DFT results

| Formula | Space group | System | Method | Remark | Substitution energy E_sub [eV] |
|---|---|---|---|---|---|
| Mo4Se5Te3 | P1 | I substitutional on Te (site 1 of 3), substitution level 1/6 | rVV10 | doubtful: it relaxed to a cell whose proportions differ from the given one's by over 8% | 0.55 |